DFT results

Q: What does r2SCAN give for a sulfur divacancy (V_S–V_S) in cubic zinc monosulfide (charge 0) (remark: such values missed their lab check, which had only other elements)?
A: The initial-state S 2p binding-energy shift from the perfect crystal (one atom 4.3 Å from the defect's centre, the higher in value of 2 sorts there) is 0.18 eV, the initial-state S 2p binding-energy shift from the perfect crystal (mean over 2 atoms 4.8 Å from the defect's centre) is -0.07 eV, the initial-state S 2p binding-energy shift from the perfect crystal (one atom 5.2 Å from the defect's centre) is 0.24 eV and the initial-state S 2p binding-energy shift from the perfect crystal (one atom 6.0 Å from the defect's centre) is -0.15 eV.